Relaxed structures from a DFT study of CH3 adsorbed on Mo(110) precovered with 3.6 PF3 per nm²

They can include metastable forms and reference structures, such as a clean host or a free molecule. Learned potentials proposed many of the starting structures, and made any amorphous part.

A slab (CF12H3Mo64P4), relaxed in rev-vdW-DF2 with the first 32 atoms held:
84
Lattice="10.9074 0 0 -3.6358 10.2836 0 0 0 22.5" pbc="T T F"
Mo 0 0 6
Mo 2.727 0 6
Mo 5.454 0 6
Mo 8.181 0 6
Mo -0.909 2.571 6
Mo 1.818 2.571 6
Mo 4.545 2.571 6
Mo 7.272 2.571 6
Mo -1.818 5.142 6
Mo 0.909 5.142 6
Mo 3.636 5.142 6
Mo 6.363 5.142 6
Mo -2.727 7.713 6
Mo 0 7.713 6
Mo 2.727 7.713 6
Mo 5.454 7.713 6
Mo 0.909 1.285 8.226
Mo 3.636 1.285 8.226
Mo 6.363 1.285 8.226
Mo 9.089 1.285 8.226
Mo 0 3.856 8.226
Mo 2.727 3.856 8.226
Mo 5.454 3.856 8.226
Mo 8.181 3.856 8.226
Mo -0.909 6.427 8.226
Mo 1.818 6.427 8.226
Mo 4.545 6.427 8.226
Mo 7.272 6.427 8.226
Mo -1.818 8.998 8.226
Mo 0.909 8.998 8.226
Mo 3.636 8.998 8.226
Mo 6.363 8.998 8.226
Mo 8.196 0.015 10.44
Mo 1.826 2.586 10.448
Mo 6.362 5.145 10.414
Mo -2.714 7.738 10.445
Mo 2.728 7.702 10.438
Mo 4.538 2.554 10.453
Mo 7.266 2.574 10.48
Mo 10 2.558 10.46
Mo -1.815 5.138 10.49
Mo 0.905 5.138 10.466
Mo 3.645 5.151 10.475
Mo 0.002 7.708 10.484
Mo 5.45 7.714 10.49
Mo -0.912 10.281 10.478
Mo 1.822 10.276 10.482
Mo 7.26 10.274 10.45
Mo 0.872 1.285 12.643
Mo 3.64 1.285 12.643
Mo 6.396 1.29 12.608
Mo 9.086 1.284 12.61
Mo 2.744 3.827 12.591
Mo 8.185 3.836 12.621
Mo -0.918 6.438 12.638
Mo 1.816 6.369 12.614
Mo 4.506 6.407 12.642
Mo 7.265 6.404 12.637
Mo -1.829 8.976 12.615
Mo 0.871 9.001 12.621
Mo 3.631 8.974 12.646
Mo 6.356 8.989 12.618
Mo 5.431 3.803 12.671
Mo 0.008 3.886 12.662
C 0.321 5.599 14.372
H 1.337 5.966 14.712
P 4.678 3.138 14.771
H 0.278 4.546 14.778
P 0.756 0.825 14.946
P 2.901 9.016 14.859
F 4.053 1.606 15.02
H -0.392 6.166 15.011
P 7.295 6.159 14.976
F 1.263 8.986 15.106
F 3.409 3.846 15.483
F 10.319 0.254 15.599
F 7.947 4.856 15.641
F -1.908 10.04 15.631
F 5.963 6.15 15.845
F 3.158 10.232 15.846
F 8.086 7.21 15.875
F 3.192 7.861 15.911
F 0.993 1.983 16.008
F 5.567 3.083 16.085

A slab (CF12H3Mo64P4), relaxed in rev-vdW-DF2 with the first 32 atoms held:
84
Lattice="10.9074 0 0 -3.6358 10.2836 0 0 0 22.5" pbc="T T F"
Mo 0 0 6
Mo 2.727 0 6
Mo 5.454 0 6
Mo 8.181 0 6
Mo -0.909 2.571 6
Mo 1.818 2.571 6
Mo 4.545 2.571 6
Mo 7.272 2.571 6
Mo -1.818 5.142 6
Mo 0.909 5.142 6
Mo 3.636 5.142 6
Mo 6.363 5.142 6
Mo -2.727 7.713 6
Mo 0 7.713 6
Mo 2.727 7.713 6
Mo 5.454 7.713 6
Mo 0.909 1.285 8.226
Mo 3.636 1.285 8.226
Mo 6.363 1.285 8.226
Mo 9.089 1.285 8.226
Mo 0 3.856 8.226
Mo 2.727 3.856 8.226
Mo 5.454 3.856 8.226
Mo 8.181 3.856 8.226
Mo -0.909 6.427 8.226
Mo 1.818 6.427 8.226
Mo 4.545 6.427 8.226
Mo 7.272 6.427 8.226
Mo -1.818 8.998 8.226
Mo 0.909 8.998 8.226
Mo 3.636 8.998 8.226
Mo 6.363 8.998 8.226
Mo -0.902 2.576 10.424
Mo 1.796 2.553 10.446
Mo 6.361 5.121 10.447
Mo -2.722 7.734 10.433
Mo -0.003 7.688 10.445
Mo 5.468 0.008 10.459
Mo 10.898 0.003 10.476
Mo 4.539 2.574 10.474
Mo 7.28 2.568 10.476
Mo -1.815 5.134 10.484
Mo 0.918 5.14 10.49
Mo 3.645 5.169 10.465
Mo 2.729 7.723 10.466
Mo 5.457 7.715 10.483
Mo -0.901 10.277 10.476
Mo 4.539 10.267 10.452
Mo 0.901 1.327 12.595
Mo 3.639 1.269 12.622
Mo 6.359 1.296 12.589
Mo 5.494 3.848 12.63
Mo 0.029 3.877 12.644
Mo 8.19 3.855 12.62
Mo 4.5 6.432 12.599
Mo 7.284 6.418 12.643
Mo -0.933 6.465 12.63
Mo -1.808 8.996 12.601
Mo 3.664 8.978 12.64
Mo 6.381 9.001 12.618
Mo 9.105 1.3 12.658
Mo 2.779 3.82 12.653
Mo 1.805 6.391 12.663
Mo 0.907 9.031 12.654
C 0.24 5.573 14.354
H 0.159 4.514 14.74
H 1.221 5.93 14.771
P 3.478 3.619 14.866
H -0.522 6.138 14.942
P 1.652 9.182 14.856
P 9.17 1.318 15.021
P 7.08 6.483 14.988
F 3.26 8.931 15.143
F 5.088 3.651 15.176
F 5.227 0.231 15.72
F 5.651 6.588 15.692
F -0.731 2.275 15.804
F 3.179 2.348 15.771
F 7.786 7.633 15.828
F 5.896 10.27 15.814
F 7.879 1.685 15.871
F 7.615 5.266 15.867
F 3.112 4.705 15.971
F 1.167 8.202 16.012

A slab (CF12H3Mo64P4), relaxed in rev-vdW-DF2 with the first 32 atoms held:
84
Lattice="10.9074 0 0 -3.6358 10.2836 0 0 0 22.5" pbc="T T F"
Mo 0 0 6
Mo 2.727 0 6
Mo 5.454 0 6
Mo 8.181 0 6
Mo -0.909 2.571 6
Mo 1.818 2.571 6
Mo 4.545 2.571 6
Mo 7.272 2.571 6
Mo -1.818 5.142 6
Mo 0.909 5.142 6
Mo 3.636 5.142 6
Mo 6.363 5.142 6
Mo -2.727 7.713 6
Mo 0 7.713 6
Mo 2.727 7.713 6
Mo 5.454 7.713 6
Mo 0.909 1.285 8.226
Mo 3.636 1.285 8.226
Mo 6.363 1.285 8.226
Mo 9.089 1.285 8.226
Mo 0 3.856 8.226
Mo 2.727 3.856 8.226
Mo 5.454 3.856 8.226
Mo 8.181 3.856 8.226
Mo -0.909 6.427 8.226
Mo 1.818 6.427 8.226
Mo 4.545 6.427 8.226
Mo 7.272 6.427 8.226
Mo -1.818 8.998 8.226
Mo 0.909 8.998 8.226
Mo 3.636 8.998 8.226
Mo 6.363 8.998 8.226
Mo 9.088 5.142 10.415
Mo 0.011 7.732 10.44
Mo 5.436 7.693 10.445
Mo -0.919 10.263 10.448
Mo 0.01 0.018 10.454
Mo 5.453 0.002 10.485
Mo 8.185 0.012 10.467
Mo 7.267 2.549 10.456
Mo 1.826 2.565 10.48
Mo 4.562 2.586 10.458
Mo 9.993 2.578 10.481
Mo 0.893 5.138 10.461
Mo 3.621 5.148 10.474
Mo 6.375 5.139 10.472
Mo 2.722 7.719 10.473
Mo 8.175 7.709 10.488
Mo 0.887 1.301 12.609
Mo 9.095 1.28 12.62
Mo 0.01 3.858 12.615
Mo 2.719 3.894 12.619
Mo 5.45 3.874 12.58
Mo -0.915 6.412 12.642
Mo 4.57 6.412 12.612
Mo 7.249 6.424 12.631
Mo 1.832 6.475 12.636
Mo -1.789 8.983 12.621
Mo 0.85 9.018 12.62
Mo 3.596 8.965 12.642
Mo 6.364 9.022 12.638
Mo 3.652 1.272 12.651
Mo 6.383 1.261 12.669
Mo 8.144 3.8 12.679
C 3.352 7.255 14.355
P 2.967 1.888 14.782
P 7.471 3.117 14.807
H 2.391 6.844 14.772
H 3.405 8.299 14.776
P -0.733 6.012 14.948
H 4.151 6.692 14.899
P 6.83 8.989 14.937
F 6.713 1.64 15.029
F 2.852 3.491 15.139
F 1.481 1.553 15.324
F -0.059 4.651 15.481
F -2.552 8.978 15.456
F 6.363 3.898 15.665
F -2.002 5.945 15.903
F 0.126 6.987 15.874
F 6.332 7.792 15.863
F 6.345 10.162 15.892
F 8.468 2.882 16.022
F 3.714 1.506 16.124

A slab (CF12H3Mo64P4), relaxed in rev-vdW-DF2 with the first 32 atoms held:
84
Lattice="10.9074 0 0 -3.6358 10.2836 0 0 0 22.5" pbc="T T F"
Mo 0 0 6
Mo 2.727 0 6
Mo 5.454 0 6
Mo 8.181 0 6
Mo -0.909 2.571 6
Mo 1.818 2.571 6
Mo 4.545 2.571 6
Mo 7.272 2.571 6
Mo -1.818 5.142 6
Mo 0.909 5.142 6
Mo 3.636 5.142 6
Mo 6.363 5.142 6
Mo -2.727 7.713 6
Mo 0 7.713 6
Mo 2.727 7.713 6
Mo 5.454 7.713 6
Mo 0.909 1.285 8.226
Mo 3.636 1.285 8.226
Mo 6.363 1.285 8.226
Mo 9.089 1.285 8.226
Mo 0 3.856 8.226
Mo 2.727 3.856 8.226
Mo 5.454 3.856 8.226
Mo 8.181 3.856 8.226
Mo -0.909 6.427 8.226
Mo 1.818 6.427 8.226
Mo 4.545 6.427 8.226
Mo 7.272 6.427 8.226
Mo -1.818 8.998 8.226
Mo 0.909 8.998 8.226
Mo 3.636 8.998 8.226
Mo 6.363 8.998 8.226
Mo 9.978 2.558 10.45
Mo 0.914 5.145 10.439
Mo -1.793 5.152 10.448
Mo 5.429 7.698 10.444
Mo 0.007 0.017 10.451
Mo 5.452 0.003 10.489
Mo 8.189 0.006 10.456
Mo 1.815 2.577 10.495
Mo 4.548 2.604 10.452
Mo 7.268 2.553 10.458
Mo 3.631 5.14 10.48
Mo 6.382 5.136 10.481
Mo 0.003 7.709 10.47
Mo 2.721 7.718 10.47
Mo 8.173 7.716 10.476
Mo -0.92 10.263 10.456
Mo 6.4 1.249 12.598
Mo 0.889 1.292 12.607
Mo 3.625 1.299 12.647
Mo 9.078 1.288 12.631
Mo 5.422 3.877 12.625
Mo -0.882 6.434 12.597
Mo 4.569 6.421 12.616
Mo 7.266 6.443 12.607
Mo 1.825 6.475 12.618
Mo -1.824 8.995 12.604
Mo 0.871 9.012 12.637
Mo 6.357 9.025 12.643
Mo 8.181 3.839 12.666
Mo 0.02 3.898 12.67
Mo 2.749 3.858 12.658
Mo 3.607 8.986 12.653
C 3.337 7.268 14.347
H 2.348 6.883 14.732
P 4.067 0.686 14.848
H 3.385 8.318 14.759
P 0.709 4.011 14.898
P 7.459 4.119 14.871
H 4.103 6.713 14.941
P 6.937 9.075 14.907
F 0.74 9.37 15.144
F 2.327 3.988 15.21
F 5.854 4.026 15.188
F -2.457 8.736 15.372
F 5.339 1.195 15.668
F 7.688 5.462 15.698
F 10.456 0.125 15.765
F 0.43 5.273 15.833
F 3.026 0.834 16.033
F 0.343 2.912 15.976
F 7.887 3.124 16.028
F 6.228 8.118 15.965

A slab (CF12H3Mo64P4), relaxed in rev-vdW-DF2 with the first 32 atoms held:
84
Lattice="10.9074 0 0 -3.6358 10.2836 0 0 0 22.5" pbc="T T F"
Mo 0 0 6
Mo 2.727 0 6
Mo 5.454 0 6
Mo 8.181 0 6
Mo -0.909 2.571 6
Mo 1.818 2.571 6
Mo 4.545 2.571 6
Mo 7.272 2.571 6
Mo -1.818 5.142 6
Mo 0.909 5.142 6
Mo 3.636 5.142 6
Mo 6.363 5.142 6
Mo -2.727 7.713 6
Mo 0 7.713 6
Mo 2.727 7.713 6
Mo 5.454 7.713 6
Mo 0.909 1.285 8.226
Mo 3.636 1.285 8.226
Mo 6.363 1.285 8.226
Mo 9.089 1.285 8.226
Mo 0 3.856 8.226
Mo 2.727 3.856 8.226
Mo 5.454 3.856 8.226
Mo 8.181 3.856 8.226
Mo -0.909 6.427 8.226
Mo 1.818 6.427 8.226
Mo 4.545 6.427 8.226
Mo 7.272 6.427 8.226
Mo -1.818 8.998 8.226
Mo 0.909 8.998 8.226
Mo 3.636 8.998 8.226
Mo 6.363 8.998 8.226
Mo 8.187 0.023 10.433
Mo -1.801 5.158 10.448
Mo 2.728 7.707 10.432
Mo -0.906 10.27 10.409
Mo 5.453 -0.001 10.489
Mo 1.819 2.566 10.489
Mo 4.557 2.59 10.456
Mo 7.26 2.557 10.45
Mo 9.991 2.563 10.45
Mo 0.91 5.139 10.47
Mo 3.636 5.147 10.483
Mo 6.369 5.14 10.482
Mo 0.005 7.717 10.48
Mo 5.445 7.709 10.485
Mo 8.169 7.695 10.456
Mo -3.632 10.281 10.478
Mo 0.874 1.306 12.605
Mo 3.637 1.26 12.649
Mo 6.372 1.267 12.624
Mo 9.088 1.277 12.613
Mo 2.772 3.836 12.625
Mo 5.461 3.84 12.617
Mo 8.178 3.808 12.64
Mo 0.025 3.863 12.643
Mo -0.912 6.413 12.635
Mo 1.785 6.398 12.619
Mo 4.524 6.412 12.626
Mo 7.29 6.435 12.643
Mo 0.897 8.992 12.639
Mo 3.611 8.982 12.644
Mo 6.354 9.033 12.592
Mo -1.83 8.935 12.666
C 0.32 5.538 14.361
H 0.308 4.464 14.721
H 1.332 5.913 14.704
P -2.507 8.346 14.818
P 3.204 1.863 14.857
P 7.533 3.546 14.868
P 3.733 8.323 14.882
H -0.394 6.043 15.043
F 2.886 3.468 15.131
F 7.529 6.945 15.061
F 4.427 6.872 15.213
F 6.069 4.054 15.354
F 7.413 2.11 15.561
F 1.951 1.354 15.701
F 7.435 9.22 15.738
F 2.441 8.048 15.777
F 4.259 1.742 16.033
F -1.465 8.011 15.985
F 4.536 9.128 15.981
F 8.337 4.243 16.051
